formula	symmetry	system	theory	remark	result
thortveitite-type Ge2O7Sc2	-	Se interstitial (Se_i)	r2SCAN	-	relaxation volume Ω_rel of an interstitial selenium atom 10.9 Å³; net spin moment change of the simulation cell after inserting one selenium atom 0.00 μB
calcium platinum silicide CaPtSi	P2_13, no. 198	(100) face	r2SCAN	-	surface energy σ 1.35 J/m²
intermetallic Fe8Ga	I4/mmm, no. 139	-	r2SCAN+rVV10	-	E_surf for the lowest-energy termination of the most easily formed face 2.02 J/m²; work function of the most stable termination of the lowest-energy surface 4.69 eV
terbium palladium germanide Tb2Pd5Ge2	C2/m, no. 12	-	r2SCAN	4f moments left out	net magnetization 0.00 μB/atom